Calculated properties

Compound, Space group, Case, Theory, Remark, Result
reaction Al(CH3CH(CH2)CH3)2* → Al(CH3CH(CH2)CH3)* + CH3CH(CH2)CH3* on Al/Cu-terminated θ-CuAl2(101), -, -, RPBE//rev-vdW-DF2, -, "ETS − EIS, with the adsorbed reactant as initial state 0.58 eV"
amorphous phase of In-Ga-Zn-O with 1:4:1 cation stoichiometry, -, "O atom (neighbours Ga at 1.88 Å (which has 5 O), Zn at 1.95 Å (4 O), Zn at 2.00 Å (4 O), In at 2.42 Å (6 O)), defect-free quenched configuration #3, spectral broadening 1 eV, measured ZnO peak used as the energy calibration standard", r2SCAN with half a core hole, such values missed their lab check; a learned potential made the glass, leading-edge position of the O K-edge XAS at σ_abs = 0.25 Mb 531.83 eV; spectral centroid Ec of the oxygen K-edge absorption in the range 528 to 548 eV 539.15 eV; oxygen K-edge absorption peak energy (1st of 4 peaks) 535.5 eV; energy of the 2nd of 4 peaks in the O K-edge XANES 538.6 eV; position of the 3rd of 4 oxygen K-edge X-ray absorption peaks 541.1 eV; photon energy of the 4th of 4 absorption maxima at the oxygen K edge 543.4 eV
CCC adsorbed on Al/Cu-terminated η2-CuAl(001) (axes b < c < a), -, -, RPBE//rev-vdW-DF2, the same calculation in rev-vdW-DF2 missed its lab check, formation energy relative to CH4(g) and H2(g) 7.35 eV
scandium trialuminide (Al3Sc), Pm-3m, point defect Os_Sc, optB86b-vdW on r2SCAN geometries, not checked against measurements, heat of solution of osmium (references: bulk Os and bulk Sc) 2.40 eV
B_ad on the (110) face of Nb, -, "B areal density 1.6 nm⁻², minimum-energy site", r2SCAN+rVV10 on rescaled rev-vdW-DF2 geometries, the same calculation in rev-vdW-DF2 missed its lab check on pure metals, adsorption energy for BH3(g) + * → B* + 3/2 H2(g) (negative if exothermic) -0.94 eV
bare α-Al2O3(0001), -, "surface Al atom (bonded to 3 O, and to C of the adsorbate; 0.3 Å above the adsorbate-free surface's top heavy atom) beside the adsorbed product of the step CCTBA → CO* + C11H10Co2O5* (CCTBA dissociates at its Co-C bond), coverage 0.73 per nm²", HSE06 ΔSCF on r2SCAN+rVV10 geometries, "its lab check passed, but had no case like this; the product may have lower forms", ΔBE(Al 2p3/2) vs. the substrate peak 0.08 eV
near-interface V_In at the cation-terminated In0.5Ga0.5As(001)/Al2O3 interface, -, "9.3 Å into the In0.5Ga0.5As from interface 2, the lower cation-terminated (001) face of In0.5Ga0.5As against Al2O3, at a site bonded to 4 As", DFT-HSE06, one site in one model, net spin polarization N↑ − N↓ in charge state -3 0.00 Bohr magnetons; shortest As-As distance across the vacancy in charge state -3 3.45 Å
"fluorinated monoclinic HfO2(-111), with 18.3 F per nm²", -, "Mo atom (bonded to 6 F) of intact adsorbed MoF6, coverage 0.76 per nm²", r2SCAN ΔSCF on r2SCAN+rVV10 geometries, "not checked against measurements; the surface is metastable, as it has a lower form; a bond of the surface opens; less sure for a transition metal in a compound", initial-state part of BE(Mo 3d5/2) − BE(3d5/2 of Mo bonded to 6 F in MoF6 gas) 1.12 eV
amorphous phase of In-Ga-Zn-O with 10:1:1 cation stoichiometry, -, "O atom (neighbours Ga at 1.84 Å (which has 4 O), Zn at 1.87 Å (4 O), In at 2.12 Å (5 O); 3.0 Å from the defect) at interstitial H (charge -1; as H on metal; nearest metals In at 1.8 Å, In at 2.8 Å, Zn at 2.9 Å, Ga at 3.2 Å and In at 3.2 Å)", LAK ΔSCF on r2SCAN geometries, "not checked against measurements; a learned potential made the glass; usually not the lowest form at this charge; includes a lasting rearrangement of the glass; without the cell's charged background, about 0.2 eV higher per unit of positive charge", O 1s XPS binding energy shift vs. the mean over O atoms in the defect-free film -0.01 eV
aqueous-phase Si–N bond cleavage by H2O in the silicon nitride model cluster SiF3-N(SiH3)2, -, "4 additional explicit water molecules, pure water, associative mechanism", ωB97M-V/SMD//B3LYP-D4, this method missed its lab check, electronic energy of the fourth transition state (Si–N bond breaking) with respect to the isolated reactants -48.3 kJ mol⁻¹; relative electronic energy of the product complex (separated reactants set to zero) -84.8 kJ mol⁻¹
gaseous GeMe3(NiPr2), -, name: (diisopropylamino)trimethylgermane, ωB97M-V//ωB97X-D3(BJ), not checked against measurements, VIE 7.38 eV; adiabatic IP 6.96 eV
Ga2O3 with an amorphous structure, -, "Ga atom (bonded to 5 O; to 6 O without the defect; 3.03 Å from the defect) at interstitial H (charge -1; as a hydroxyl; nearest metals Ga at 2.4 Å, Ga at 2.5 Å, Ga at 2.6 Å, Ga at 2.6 Å and Ga at 2.9 Å)", LAK on r2SCAN geometries, such values missed their lab check; a learned potential made the glass; metals trap two of the electrons; includes a lasting rearrangement of the glass, gallium-71 quadrupolar coupling C_Q 21.3 MHz
clean Ni(111), -, "ordered monolayer of the sulfonic acid C4H10O3S (R-SO3H → RSO3* + ½ H2, R = butyl), molecular coverage 4.81 nm⁻², 1 per periodic cell", r2SCAN+rVV10 on rev-vdW-DF2 geometries, not checked against measurements; uncertain by about 0.2 μB, change in spin moment of the ferromagnetic slab upon adsorption 0.1 μB per molecule
aqueous reaction step SiF3(Si(GeH3)(SiH3)2) + H2O2 → SiF3(OSi(GeH3)(SiH3)2) + H2O, -, "1 mol dm⁻³ in pure water, undissociated forms, no explicit solvent", DLPNO-CCSD(T)/CBS//B3LYP-D4 plus ωB97M-V/SMD solvation, checked against only a few measurements, change in Gibbs energy on reaction at 25 °C -511.3 kJ mol⁻¹
pentatitanium trisilicide (Ti5Si3), P63/mcm, "interstitial bromine (Br_i) diffusion, along the [001] axis of most rapid transport, exposed to HBr and H2 at 1 bar each, treated as a dilute solid solution with no compound precipitation", PBEsol + harmonic transition-state theory on rescaled r2SCAN geometries and vibrations, "not checked against measurements; one saddle of the network is mostly a move of host atoms, with an assumed prefactor", log₁₀ of the permeability Φ (atoms m⁻¹ s⁻¹) at 100 °C -20.3; log₁₀ of the permeability Φ (atoms m⁻¹ s⁻¹) at 400 °C -4.1; log₁₀ of the permeability Φ (atoms m⁻¹ s⁻¹) at 800 °C 3.4
H at an interstitial site of a-InGaSnZnO (In:Ga:Sn:Zn = 2:1:1:2), -, -, HSE06 (relaxed in HSE06), a learned potential made the glass; not checked against measurements; the RPA puts such levels lower in energy, "sample-to-sample standard deviation of the transition level ε(+1/-1) between the lowest-energy sites of the respective charge states, with only the hydride counted at q = -1 0.18 eV"